Computed values

Formula & Theory & Shortest distance across [Å] & Interface dipole [eV] \\
\hline
Fm-3m Cu(110)/Fm-3m SrS(100) interface, lattice match 2 & r2SCAN+rVV10 & 2.41 & 2.05 \\
Cmcm Y3Ge4(001)/P-6m2 InSe(0001) interface & r2SCAN+rVV10 & 2.88 & -2.02 \\